{"compound": "In2CoZr6", "space_group": "No. 189", "system": "substitutional Mg impurity at the In site, 16.7% Mg substitution", "method": "r2SCAN", "lattice constant a [Å]": 8.121, "lattice constant c [Å]": 3.386, "mean distance from the doped site to its 11 nearest neighbours [Å]": 3.129, "change in volume per atom [%]": -0.119}
{"compound": "TaCo2Al5", "space_group": "I4/mmm", "system": "neutral Ta vacancy, 40-atom cell, from the pure elements", "method": "SevenNet-0 (machine-learned potential)", "defect formation energy [eV]": 1.45}
{"compound": "SrLa3Zn2", "space_group": "P4/mmm", "system": "Cu substituting for Zn, 1 in 8", "method": "HSE06", "remark": "doubtful: it includes the strain energy of another functional's geometry", "substitution energy [eV]": 0.28}
{"compound": "(010) BiCuSrS3 surface", "space_group": "No. 11", "system": "thickness t = 7.9 Å", "method": "PBEsol", "surface energy [J/m2]": 0.58}